Computed values

LAK on r²SCAN geometries run on InGaZnO₄ in a low-density amorphous state at 4.75 g/cm³, O atom (bonded to 1 In, 1 Ga and 1 Zn; 3.62 Å from the defect) at an O vacancy holding one H (charge +1; as H on metal; the missing O was bonded to 3 In; nearest metals In at 2.2 Å, In at 2.2 Å, In at 3.0 Å, Zn at 3.2 Å and In at 3.7 Å) (remark: such values missed their lab check; a learned potential made the glass) finished: quadrupole coupling C_Q of ¹⁷O = 4.54 MHz
ωB97M-V//r²SCAN+rVV10 run on a-SiO₂ surface, OH coverage 4.1 nm⁻², etch step (*O)2SiF2 + HF(g) + HF(g) → (*O)SiF3 + *OH + HF(g) (HF breaking the Si-O back bond, with a second HF as the proton's relay), bonded neighbors of one Si in the initial state: F (1.58 Å), F (1.58 Å), O (1.59 Å), O (1.61 Å), lateral cell area 1.45 nm² (remark: r2SCAN+rVV10 missed its lab check on barriers; one patch of a glass that a learned potential made; one site of one small amorphous model; the reference surface relaxed to a lower form; the surface is metastable, as it has a lower form) finished: activation barrier (from the adsorbed state) = 0.94 eV, transition-state energy (relative to the separated reactants) = -0.06 eV, reverse barrier (from the adsorbed products) = 0.87 eV
r²SCAN+rVV10//rev-vdW-DF2 run on reaction Ru(CH2CHCHCH2)(PhEt)(g) + 13/2 HCHO(g) → Ru(s) + 6 C2H2(g) + 13/2 CO(g) + 17/2 H2(g), PhEt: ethylbenzene (remark: this method missed its lab check, putting depositions too far uphill) finished: electronic reaction energy = 17.84 eV, reaction free energy with each gas at 1 bar (200 °C) = 6.60 eV, reaction free energy with each gas at 1 bar (300 °C) = 4.69 eV, reaction free energy with each gas at 1 bar (400 °C) = 2.76 eV